DFT results

RbTl3(TeO3)2 [#176] was studied in G0W0 with spin-orbit coupling, where its calculated band gap equals 3.64 eV.
Within DFT (LDA), Li6Ba2Au [#99] (compare: mixture) is found to have a V_0 (LDA) of 25.70 Å³/atom and a formation energy in the local density approximation of -0.140 eV/atom.
Within DFT-r2SCAN, SrS2 [#15] is found to have a density of 3.27 g/cm³ and an E_compound − E_competing phases of 26 meV atom⁻¹.
MgPt [#123] was studied in DFT-PBEsol, where its ρ(300 K) with SOC for 8 nm × 8 nm wire equals 12.1 μΩ cm.